Formula	System	Theory	Remark	Result
H⁺ release from aqueous [PdCl(H2O)3]⁺ to form dissolved [PdCl(OH)(H2O)2]	-	PBE0-D3(BJ)/SMD//B3LYP-D4 with no outer waters and a literature proton hydration energy	the same calculation in ωB97M-V/SMD missed its lab check; the method's mean absolute error on like measurements is 4.1 log units	dissociation constant (pKa, 25 °C) 2.2
gaseous SeO3⁻	doublet, anion of: selenium trioxide	ωB97X-D3(BJ)	-	zero-point vibrational energy (ZPVE) 0.231 eV
Rh(hfac)(CO)2 adsorbed on Rh(111)	hfac: hexafluoroacetylacetonate	optB88-vdW//rev-vdW-DF2	the same calculation in rev-vdW-DF2 missed its lab check on binding energies	adsorption Gibbs free energy ΔG_ads(T, p) at T = 200 °C and p = 10 Pa, harmonic approximation -1.93 eV; adsorption Gibbs free energy ΔG_ads(T, p) at T = 300 °C and p = 10 Pa, harmonic approximation -1.61 eV; adsorption Gibbs free energy ΔG_ads(T, p) at T = 400 °C and p = 10 Pa, harmonic approximation -1.29 eV
a-InZnO (In:Zn = 1:1)	Zn atom (bonded to 4 O; 3.98 Å from the defect) at an O vacancy (charge +2; the missing O was bonded to 1 In and 3 Zn; nearest metals Zn at 2.0 Å, Zn at 2.2 Å, Zn at 2.5 Å, In at 2.6 Å and Zn at 3.4 Å)	LAK on r²SCAN geometries	such values missed their lab check; a learned potential made the glass	nuclear quadrupole coupling constant C_Q of ⁶⁷Zn 43.1 MHz
gas-phase reaction MoOF4 + SiH3OSiOSiH3 → MoO(SiF(OSiH3)2)F3	second reactant: a molecular model of a twofold Si, which is a silylene; surface modeled: silica	ωB97M-V//ωB97X-D3(BJ)	not checked against measurements	enthalpy of reaction at 298 K -202.4 kJ/mol; Gibbs free energy of reaction at 100 °C and 1 bar -140.3 kJ/mol; Gibbs free energy of reaction at 200 °C and 1 bar -122.9 kJ/mol; Gibbs free energy of reaction at 300 °C and 1 bar -105.6 kJ/mol; Gibbs free energy of reaction at 400 °C and 1 bar -88.3 kJ/mol
free-standing α-Al2O3(11-20) slab (corundum, R-3c) with 6 cation layers	indexed with a = 4.8 Å, b = 4.8 Å, c = 13.0 Å, 2 × (O → NH) per 36 Å² on each surface	one-shot HSE06 on r²SCAN+rVV10 orbitals and geometries	not checked against measurements; sensitive to the arrangement of H	ionization energy shift with respect to the bare film (referenced to the bulk band edge, average of both faces) -2.19 eV
α-cristobalite SiO2(101) surface with a single-silanol density of 4.9 nm⁻²	reaction O-H* + HfCp2Cl2 → O-Hf(C5H5)2Cl* + HCl (first ligand exchange), cell cross-section 1.63 nm² parallel to the surface	r²SCAN+rVV10	this method missed its lab check on barriers	barrier height referenced to the adsorbed state 0.53 eV; E_TS − E(separated reactants) -0.36 eV; E_a,rev (from adsorbed products) 0.40 eV; max(E_j − E_i) over all states i and later states j of the reaction path, including the desorbed state 0.64 eV
splitting of the silicon–bromine bond of Si(SiH3)3–Br (a cluster mimicking silicon etched with a halogen) by solvent water with assistance from NH3	1 M etchant, +3 explicit H2O, direct reaction, no adduct formed	r²SCAN-D4/SMD//B3LYP-D4	this method missed its lab check; the change with temperature is unreliable; rough, as its top isn't a saddle	log10 of the Eyring rate constant per bond (s⁻¹) at 80 °C and 1 M etchant 6.7